DFT results

r2SCAN+D3(BJ) predicts that monoclinic Se8 Sn2 Ta1 V1 (space group P2/m, monoclinic) has a ΔH_f of -0.60 eV atom⁻¹.